[PBEsol (partly with r2SCAN force constants) + T-matrix and Boltzmann transport] 4H-silicon carbide, Nb-on-C substitution, polytype 4H, site C(k), defect charge +1, Nb off-site after relaxation, defect density 1e20 cm^-3, scattering by free carriers excluded (remark: the same calculation in r2SCAN missed its lab check on dopants that give free carriers; the defect's scattering is probably a little low; from a small supercell, whose images affect the defect strongly): average phonon-defect scattering rate at 2 THz due to force-constant changes only = 0.38 ns⁻¹, average phonon-defect scattering rate at 3 THz due to force-constant changes only = 2.0 ns⁻¹, average phonon-defect scattering rate at 4 THz due to force-constant changes only = 8.0 ns⁻¹, average phonon-defect scattering rate at 6 THz due to force-constant changes only = 130 ns⁻¹, average phonon-defect scattering rate at 8 THz due to force-constant changes only = 180 ns⁻¹, average phonon-defect scattering rate at 12 THz due to force-constant changes only = 210 ns⁻¹
[HSE06 (partly with r2SCAN force constants) + T-matrix and Boltzmann transport] β-gallia, Pt-on-Ga substitution, Ga_oct site, charge state +1, n_def = 1 × 10²⁰ cm⁻³, scattering by free carriers not included (remark: the same calculation in r2SCAN missed its lab check on dopants that give free carriers; the defect's scattering is probably a little low): average phonon-defect scattering rate at 1.5 THz due to force-constant changes only = 0.58 ns⁻¹, average phonon-defect scattering rate at 2 THz due to force-constant changes only = 2.6 ns⁻¹, average phonon-defect scattering rate at 3 THz due to force-constant changes only = 9.9 ns⁻¹, average phonon-defect scattering rate at 4 THz due to force-constant changes only = 38 ns⁻¹, average phonon-defect scattering rate at 6 THz due to force-constant changes only = 50 ns⁻¹
[r2SCAN + T-matrix and Boltzmann transport] wurtzite GaN in P63mc, interstitial Cu, charge +1, no free-carrier scattering, 1e20 defects/cm³ (remark: this method missed its lab check on dopants that give free carriers; the defect's scattering is probably a little low): average phonon-defect scattering rate at 1 THz due to force-constant changes only = 0.031 ns⁻¹, average phonon-defect scattering rate at 1.5 THz due to force-constant changes only = 0.19 ns⁻¹, average phonon-defect scattering rate at 2 THz due to force-constant changes only = 0.78 ns⁻¹, average phonon-defect scattering rate at 3 THz due to force-constant changes only = 7.2 ns⁻¹, average phonon-defect scattering rate at 4 THz due to force-constant changes only = 59 ns⁻¹, average phonon-defect scattering rate at 6 THz due to force-constant changes only = 92 ns⁻¹
[r2SCAN + T-matrix and Boltzmann transport] α-aluminium oxide, Cr-on-Al substitution, 1×10^20 uncharged defects per cm³, each with 3 unpaired electrons (remark: this method missed its lab check; leaves out scattering by the defect's spin or reorientation): average phonon-defect scattering rate at 2 THz due to force-constant changes only = 0.051 ns⁻¹, average phonon-defect scattering rate at 3 THz due to force-constant changes only = 0.27 ns⁻¹, average phonon-defect scattering rate at 4 THz due to force-constant changes only = 0.85 ns⁻¹, average phonon-defect scattering rate at 6 THz due to force-constant changes only = 4.1 ns⁻¹, average phonon-defect scattering rate at 8 THz due to force-constant changes only = 10 ns⁻¹, average phonon-defect scattering rate at 12 THz due to force-constant changes only = 32 ns⁻¹
[r2SCAN + T-matrix and Boltzmann transport] zincblende gallium(III) arsenide in F-43m, W-on-Ga substitution, defect conc. 1E20/cm3, q = +1, 2 unpaired e⁻, excl. free-carrier scattering (remark: this method missed its lab check on dopants that give free carriers; the defect's scattering is probably a little low; leaves out scattering by the defect's spin or reorientation): average phonon-defect scattering rate at 0.5 THz due to force-constant changes only = 0.014 ns⁻¹, average phonon-defect scattering rate at 1 THz due to force-constant changes only = 0.30 ns⁻¹, average phonon-defect scattering rate at 1.5 THz due to force-constant changes only = 2.3 ns⁻¹, average phonon-defect scattering rate at 2 THz due to force-constant changes only = 14 ns⁻¹, average phonon-defect scattering rate at 3 THz due to force-constant changes only = 21 ns⁻¹, average phonon-defect scattering rate at 4 THz due to force-constant changes only = 4.6 ns⁻¹
[HSE06 (partly with r2SCAN force constants) + T-matrix and Boltzmann transport] cubic boron arsenide in F-43m, Na at an interstitial site, N_defect = 1e20 cm^-3, charge state +1, free-carrier scattering omitted (remark: the same calculation in r2SCAN missed its lab check on dopants that give free carriers): average phonon-defect scattering rate at 1.5 THz due to force-constant changes only = 0.11 ns⁻¹, average phonon-defect scattering rate at 2 THz due to force-constant changes only = 0.36 ns⁻¹, average phonon-defect scattering rate at 3 THz due to force-constant changes only = 2.2 ns⁻¹, average phonon-defect scattering rate at 4 THz due to force-constant changes only = 11 ns⁻¹, average phonon-defect scattering rate at 6 THz due to force-constant changes only = 78 ns⁻¹, average phonon-defect scattering rate at 8 THz due to force-constant changes only = 83 ns⁻¹
[PBEsol (partly with r2SCAN force constants) + T-matrix and Boltzmann transport] zincblende gallium(III) phosphide, As-on-Ga substitution, N_defect = 1e20 cm^-3, charge state +2, free-carrier scattering omitted (remark: the same calculation in r2SCAN missed its lab check on dopants that give free carriers; the defect's scattering is probably a little low): average phonon-defect scattering rate at 0.5 THz due to force-constant changes only = 0.0017 ns⁻¹, average phonon-defect scattering rate at 1 THz due to force-constant changes only = 0.031 ns⁻¹, average phonon-defect scattering rate at 1.5 THz due to force-constant changes only = 0.18 ns⁻¹, average phonon-defect scattering rate at 2 THz due to force-constant changes only = 1.8 ns⁻¹, average phonon-defect scattering rate at 3 THz due to force-constant changes only = 41 ns⁻¹
[r2SCAN + T-matrix and Boltzmann transport] magnesia in Fm-3m, N-on-O substitution, defect conc. 1E20/cm3, q = +1, 2 unpaired e⁻, excl. free-carrier scattering (remark: this method missed its lab check on dopants that give free carriers; the defect's scattering is probably a little low; leaves out scattering by the defect's spin or reorientation): average phonon-defect scattering rate at 2 THz due to force-constant changes only = 2.3 ns⁻¹, average phonon-defect scattering rate at 3 THz due to force-constant changes only = 13 ns⁻¹, average phonon-defect scattering rate at 4 THz due to force-constant changes only = 41 ns⁻¹, average phonon-defect scattering rate at 6 THz due to force-constant changes only = 110 ns⁻¹, average phonon-defect scattering rate at 8 THz due to force-constant changes only = 120 ns⁻¹, average phonon-defect scattering rate at 12 THz due to force-constant changes only = 130 ns⁻¹
[PBEsol (partly with r2SCAN force constants) + T-matrix and Boltzmann transport] zincblende GeSi in F-43m, vanadium-on-Ge substitution, ordered model, q = -1, spin moment 2 μ_B, without phonon-carrier scattering, n_def = 1×10²⁰ cm⁻³ (remark: the same calculation in r2SCAN missed its lab check on dopants that give free carriers; leaves out scattering by the defect's spin or reorientation; from a small supercell, whose images affect the defect strongly; the real, disordered material conducts heat much less well): average phonon-defect scattering rate at 0.5 THz due to force-constant changes only = 0.052 ns⁻¹, average phonon-defect scattering rate at 1 THz due to force-constant changes only = 0.95 ns⁻¹, average phonon-defect scattering rate at 1.5 THz due to force-constant changes only = 6.8 ns⁻¹, average phonon-defect scattering rate at 2 THz due to force-constant changes only = 69 ns⁻¹, average phonon-defect scattering rate at 3 THz due to force-constant changes only = 82 ns⁻¹, average phonon-defect scattering rate at 4 THz due to force-constant changes only = 65 ns⁻¹
[HSE06 (partly with r2SCAN force constants) + T-matrix and Boltzmann transport] carbon in Fd-3m, substitutional Ir impurity, N_defect = 1e20 cm^-3, charge state +1, free-carrier scattering omitted (remark: the same calculation in r2SCAN missed its lab check on dopants that give free carriers; from a small supercell, whose images affect the defect strongly): average phonon-defect scattering rate at 4 THz due to force-constant changes only = 0.12 ns⁻¹, average phonon-defect scattering rate at 6 THz due to force-constant changes only = 0.64 ns⁻¹, average phonon-defect scattering rate at 8 THz due to force-constant changes only = 2.2 ns⁻¹, average phonon-defect scattering rate at 12 THz due to force-constant changes only = 21 ns⁻¹, average phonon-defect scattering rate at 16 THz due to force-constant changes only = 170 ns⁻¹, average phonon-defect scattering rate at 24 THz due to force-constant changes only = 98 ns⁻¹
[r2SCAN + T-matrix and Boltzmann transport] zincblende boron phosphide in F-43m, F at an interstitial site, N_defect = 1e20 cm^-3, charge state +1, free-carrier scattering omitted (remark: this method missed its lab check on dopants that give free carriers; rough, as an atom is too loosely held to be harmonic; its structure depends on the supercell's size): average phonon-defect scattering rate at 1.5 THz due to force-constant changes only = 0.11 ns⁻¹, average phonon-defect scattering rate at 2 THz due to force-constant changes only = 21 ns⁻¹, average phonon-defect scattering rate at 3 THz due to force-constant changes only = 3.6 ns⁻¹, average phonon-defect scattering rate at 4 THz due to force-constant changes only = 4.3 ns⁻¹, average phonon-defect scattering rate at 6 THz due to force-constant changes only = 33 ns⁻¹, average phonon-defect scattering rate at 8 THz due to force-constant changes only = 79 ns⁻¹
[r2SCAN + T-matrix and Boltzmann transport] BN in F-43m, W on B's site, neutral, 1 unpaired electron, 1e20 defects/cm³ (remark: this method missed its lab check; leaves out scattering by the defect's spin or reorientation; the force constants are rough): average phonon-defect scattering rate at 3 THz due to force-constant changes only = 0.66 ns⁻¹, average phonon-defect scattering rate at 4 THz due to force-constant changes only = 2.5 ns⁻¹, average phonon-defect scattering rate at 6 THz due to force-constant changes only = 29 ns⁻¹, average phonon-defect scattering rate at 8 THz due to force-constant changes only = 310 ns⁻¹, average phonon-defect scattering rate at 12 THz due to force-constant changes only = 180 ns⁻¹, average phonon-defect scattering rate at 16 THz due to force-constant changes only = 160 ns⁻¹